Simulation summary

formula	system	functional	remark	C 1s BE shift from C with 2 H, N and C as bonded neighbors in TEMAH vapor [eV]	initial-state part of the C 1s shift (relative to C bonded to 2 H, N and C in gaseous Hf(NEtMe)4) [eV]	final-state (screening) part of the C 1s shift (relative to C bonded to 2 H, N and C in gaseous Hf(NEtMe)4) [eV]
dried amorphous SiO2, with strained, exposed Si and 1.4 free OH per nm²	C atom (bonded to 2 H, N and C; one of 4 alike) of intact adsorbed Hf(NEtMe)4, coverage 0.69 per nm²	r2SCAN ΔSCF on r2SCAN+rVV10 geometries	not checked against measurements; one small patch, and a learned potential made the glass; the surface is metastable, as it has a lower form; at best metastable, as a reacted form is lower	0.18	0.90	-0.72